Calculations on a Si dangling bond with two Si back bonds and one O back bond near the Si(001)/HfSiO₄ interface after F addition (0.6 Å into the Si from interface 2, the lower (001) face of Si against HfSiO4) with hybrid DFT (HSE06) (remark: one site in one model; the site was built around H, so may be tight; a lower structure may be missing; not checked against measurements) yield a binding energy Eb (> 0 if bound) with respect to the F interstitial 8.0 Å deep in Si, for EF at the Si VBM of 2.42 eV, a fluorine binding energy relative to its interstitial position 8.0 Å into the silicon (Fermi energy at the centre of the Si band gap, positive if favourable) of 3.35 eV and a binding energy EB in the n-type limit (EF at the Si CBM, reference: F interstitial 8.0 Å into the Si, positive means bound) of 3.34 eV.